First-principles data

## breaking of the Si-N bond in a cluster model of SiCN, SiF₃-NHSi(CH₃)₃, on reaction with F⁻ in the aqueous phase, 3 further explicit waters, etchant at 1 mol/L, an alternative to the lowest path found, associative path
PBE0-D3(BJ)/SMD//B3LYP-D4 results
remark: this method missed its lab check; ωB97M-V's Si-N barriers are far below those from measured etch rates
largest free energy barrier at 25 °C measured from the reactants or any preceding minimum: 57.1 kJ mol⁻¹

## the aqueous cleavage of the Si-O bond of Si(OSiH3)F2-OSiH3 (a cluster model of SiO2) by H3PO4 with H3O⁺, 3 further explicit waters, etchant at 1 mol/L, its parts already together, associative path
LC-ωPBE-D3(BJ)/SMD//B3LYP-D4 results
remark: this method missed its lab check
largest free energy barrier at 25 °C measured from the reactants or any preceding minimum: 70.7 kJ mol⁻¹
log10 of the reaction rate per bond in 1/s from the Eyring equation at 25 °C with the preassociated etchant complex at 1 M: 0.4